DFT results

Task: estimate the SevenNet-l3i5 (machine-learned potential) result for trigonal InScYN3 (P3m1).
Answer: elastic constant C44 78.30 GPa

Q: What does PET-MAD-S 1.6 (machine-learned potential) give for BAlP2 (P3m1)?
A: The elastic constant C44 is 59.74 GPa.

Q: What does Stillinger-Weber (force field) give for trigonal Cd2Hg2S3Se (P3m1)?
A: The elastic constant C44 is 26.91 GPa, the Poisson's ratio (Hill average) is 0.294, the longitudinal speed of sound in a polycrystal is 3.974 km/s, the transverse speed of sound in a polycrystal is 2.147 km/s and the elastic Debye temperature is 241.8 K.

Q: What does PBEsol give for cubic Sc2AgAu (Fm-3m)?
A: The elastic constant C44 is 52.88 GPa, the Poisson's ratio (Hill average) is 0.340, the longitudinal speed of sound in a polycrystal is 4.250 km/s, the transverse speed of sound in a polycrystal is 2.094 km/s and the elastic Debye temperature is 261.9 K.

Q: What does PET-OMat-S (machine-learned potential) give for rhombohedral Zn3Mg2S4Se (R3m)?
A: The elastic constant C44 is 19.88 GPa.

Q: What does PET-OMat-S (machine-learned potential) give for trigonal W5Te8 (P-3m1)?
A: The elastic constant C44 is 54.04 GPa.

Task: estimate the PBEsol result for cubic HfMg4SiO8 (F-43m).
Answer: elastic constant C44 81.00 GPa, Poisson's ratio (Hill average) 0.304, longitudinal speed of sound in a polycrystal 7.235 km/s, transverse speed of sound in a polycrystal 3.840 km/s and elastic Debye temperature 583.9 K

Task: estimate the PBE result for B2 ZnLa.
Answer: elastic constant C44 34.85 GPa, Drude plasma energy (mean over directions) 4.666 eV, resistivity times mean free path, ρλ (mean over directions) 11.70 10⁻¹⁶ Ω m², Poisson's ratio (Hill average) 0.271, longitudinal speed of sound in a polycrystal 3.574 km/s and transverse speed of sound in a polycrystal 2.004 km/s

Q: What does SevenNet-0 (machine-learned potential) give for tetragonal YCaPS (P4/mmm) (with the lattice vectors of CaYAsS)?
A: The elastic constant C44 is 30.69 GPa.

Task: estimate the MACE-MPA-0 (machine-learned potential) result for tetragonal NbRuSr2O6 (P4/mmm).
Answer: elastic constant C44 55.49 GPa

Task: estimate the GFN1-xTB (tight binding) result for rhombohedral PtCo3Si4 (R3).
Answer: elastic constant C44 57.67 GPa, Poisson's ratio (Hill average) 0.345, longitudinal speed of sound in a polycrystal 5.172 km/s, transverse speed of sound in a polycrystal 2.513 km/s and elastic Debye temperature 361.6 K

Task: estimate the MACE-MPA-0 (machine-learned potential) result for rhombohedral Sn2ZnCaLi4 (R-3m).
Answer: elastic constant C44 6.52 GPa, Poisson's ratio (Hill average) 0.334, longitudinal speed of sound in a polycrystal 3.250 km/s, transverse speed of sound in a polycrystal 1.624 km/s and elastic Debye temperature 200.0 K